Computed values

DFT (PBEsol) gives Ir_Mg in chalcopyrite MgSiP₂ (1 in 10) (remark: doubtful: the moment doesn't fit the electron count, so bands are partly filled on this k-mesh) a total spin magnetic moment of the cell of 0.524 Bohr magnetons and a largest local magnetic moment (spin contribution) of 0.168 Bohr magnetons.